[HSE06+BSE] ScCuS2O8 (space group C2/m, monoclinic): binding energy of the lowest Q = 0 exciton = 1.556 eV, spectral reflectance at 589 nm = 7.097 %, index of refraction at 589 nm = 1.726
[PBEsol] HfSi5N8 (space group F-43m, cubic): mass density = 5.590 g cm⁻³, mean NN distance = 1.859 angstrom, lattice parameter a = 8.001 angstrom, mean Hf-site bond distance (CN = 4) = 1.963 angstrom
[GAM] MgPbP2 (magnesium lead phosphide) (space group I-42d, tetragonal), +0.8% uniaxial strain along [001]: cell volume per atom = 26.9 Å3/atom
[PBEsol] Sc4CdCu2Zn (space group R-3m), +0.75% biaxial strain in the (0001) plane: cell volume per atom = 18.3 Å3/atom
[r2SCAN+D3(BJ)] C8H8I4 (space group P21/c), +1% uniaxial strain along [010]: harmonic mean of the directional hole effective masses = 1.287 m0
[GAM] PdNi5Te6Se2 (space group R3m), +2% biaxial strain in the (0001) plane, other dimensions held: calculated Eg = 0.00 eV
[r2SCAN+D3(BJ)-ATM] intermetallic MgLa4Ag2Zn (space group R-3m, rhombohedral): cell volume per atom = 27.8 Å3/atom
[PET-OMat-S (machine-learned potential)] Cs2HAuCl6 (space group I4/mmm, tetragonal) (remark: without LO-TO splitting): highest-frequency Γ mode without LO–TO splitting = 798 1/cm